Simulation summary

According to MACE-MPA-0 (machine-learned potential), rock-salt InN in Fm-3m (+2.4% biaxial strain in the (001) plane) has a lowest zone-center optical phonon frequency (negative if imaginary) of 71.12 cm⁻¹.
According to SevenNet-0 (machine-learned potential), In$_{2}$Co in I4/mmm has a lowest zone-center optical phonon frequency (negative if imaginary) of 54.66 cm⁻¹.
According to PET-OMat-S (machine-learned potential), Ta4Co7Ni in C2/m has a lowest zone-center optical phonon frequency (negative if imaginary) of -29.18 cm⁻¹.
At the PBEsol level, NiAs-type CrSb (external pressure of 10 GPa) shows a lowest zone-center optical phonon frequency (negative if imaginary) of 165.1 cm⁻¹.
According to PBEsol, SnSi$_{3}$ in R$\bar{3}$m (at the lattice parameters of GeSi$_{3}$) has a lowest zone-center optical phonon frequency (negative if imaginary) of -93.28 cm⁻¹.
According to PBEsol, ZnCaO$_{2}$ in R3m has a lowest zone-center optical phonon frequency (negative if imaginary) of 85.65 cm⁻¹, an ε$_{∞}$ (isotropic average) of 4.217 and a long-wavelength index of refraction (isotropic average) of 2.053.
At the MACE-MPA-0 (machine-learned potential) level, BAlPSb in P3m1 shows a lowest zone-center optical phonon frequency (negative if imaginary) of 100.9 cm⁻¹.
According to SevenNet-l3i5 (machine-learned potential), NbPb$_{2}$BiO$_{6}$ in Pmm2 has a lowest zone-center optical phonon frequency (negative if imaginary) of -132.6 cm⁻¹.
According to MACE-MPA-0 (machine-learned potential), Ti$_{2}$MnPbO$_{6}$ in P4/mmm has a lowest zone-center optical phonon frequency (negative if imaginary) of -196.7 cm⁻¹.
According to PET-OMat-S (machine-learned potential), Ir$_{6}$ZrGe$_{3}$Si$_{3}$ in P$\bar{6}$m2 has a lowest zone-center optical phonon frequency (negative if imaginary) of -129.5 cm⁻¹.
According to PBEsol, STAS (Sr$_{3}$Al$_{3}$Si$_{2}$TaO$_{14}$) has a lowest zone-center optical phonon frequency (negative if imaginary) of 74.12 cm⁻¹.
According to PBEsol, Co$_{6}$WTa in P4/mmm has a lowest zone-center optical phonon frequency (negative if imaginary) of 129.3 cm⁻¹.
At the PET-MAD-S 1.6 (machine-learned potential) level, AlSc$_{4}$N$_{5}$ in R$\bar{3}$m shows a lowest zone-center optical phonon frequency (negative if imaginary) of 134.4 cm⁻¹.
At the PBE level, Ga3PSb2 in I-4m2 shows a lowest zone-center optical phonon frequency (negative if imaginary) of 49.79 cm⁻¹.
At the r2SCAN level, Li2CdPb in Fm-3m (on the lattice of Li2MgPb) shows a lowest zone-center optical phonon frequency (negative if imaginary) of 69.55 cm⁻¹.
At the PBEsol level, Ti$_{2}$PbBaO$_{6}$ in P4mm shows a lowest zone-center optical phonon frequency (negative if imaginary) of -91.80 cm⁻¹, an ε$_{∞}$ (isotropic average) of 7.009, a long-wavelength index of refraction (isotropic average) of 2.647 and a birefringence (n$_{e}$ − n$_{o}$) of -0.139.